near-interfacial O_i defect in the SiO2-on-4H-SiC(11-20) structure, 1.1 Å into the 4H-SiC from interface 2, bonded to 2 Si at charge 0, bonded to 2 Si at charge -2 / DFT-HSE06 (remark: one site in one model; its rebonding leaves an atom further out short of a bond; not converged with the cell's size; its depth differs with its charge; this method missed its lab check) / position of the -1/-2 charge transition level relative to the valence-band maximum of 4H-SiC: 2.25 eV / depth of the -1/-2 charge transition level below the conduction band edge of 4H-SiC: 0.88 eV / defect level (-1/-2) above E_V of a-SiO2: 4.38 eV / conduction band minimum of amorphous SiO2 minus the (-1/-2) charge transition level: 3.09 eV